{"compound": "PbMn2O6", "space_group": "P-31m", "system": "temperature: 300", "method": "Boltzmann equation in r2SCAN+U", "remark": "without scattering by spins", "average lattice thermal conductivity at 300 K (r2SCAN+U) [W/m·K]": 18.4, "smallest principal value of the lattice thermal conductivity tensor at 300 K from the Boltzmann transport equation with r²SCAN+U [W/m·K]": 17.02, "lattice thermal conductivity anisotropy κ_max/κ_min at 300 K (r2SCAN+U, BTE)": 1.12}